Q: What does PBE0 give for H_i-Si_Al in rhombohedral LaAlO3?
A: The pair binding energy (energy cost of separating the pair) for (Si_Al-H_i)^0 formed from Si_Al^+ + H_i^- is 0.24 eV.